- low-cristobalite SiO2(101) (single-silanol coverage: 4.9 nm⁻²), band of the antisymmetric deformation of CH3 bonded to Si (6 modes per cell) at the reacting site before the step O-SiMe3* + ZrCp(NMe2)3 → O-Zr(C5H5)(NMe2)2* + SiMe3(NMe2) (earlier: SiMe3(NMe2) binds at O-H and loses NMe2 as HNMe2), slab model with a cell area of 1.6 nm²: r²SCAN+rVV10 (remark: not checked against measurements) infrared intensity per cell for polarization perpendicular to the surface 8.4 km/mol